Computed values

- Au5Zn3 (P4/mmm): MACE-MPA-0 (machine-learned potential) volume 16.7 Å³/atom
- Hg3GeO4 (P1), -0.75% biaxial strain in the (100) plane: HSE06+D3(BJ) computed smallest direct gap 3.191 eV
- Ta8SeS3 (I4mm), at 12 GPa: LDA volume 15.3 Å³/atom
- As1 Ga2 In1 P2 (Pmm2, #25): PBEsol mean electron mass 0.06 m_e